DFT results

HSE06 run on KCs2SbF6 (space group Fm-3m) finished: volume = 22 Å³/atom
HSE06+D3 run on SnHf2S6 (space group P-3m1), P = 1 GPa finished: volume = 22 Å³/atom
PET-OMat-S (machine-learned potential) run on AuGeBi (space group P3m1) (remark: doubtful: it relaxed to a cell whose proportions differ from the given one's by over 8%) finished: volume = 24 Å³/atom
HISS run on MnMg4Se2Te3 (space group Imm2) (remark: not the ground state) finished: volume = 30 Å³/atom